Calculated properties

Formula, Case, Theory, Remark, Integrated spin density summed over all Al sites [electrons], Integrated spin density summed over all O sites [electrons], Integrated spin density summed over all Ta sites [electrons]
sapphire (Al2O3), "Ta at the Al position (Ta_Al), q = -3, S = 1/2, approximately C1 symmetry", HSE06, this charge is never the stable one, 0.11, 0.24, 0.65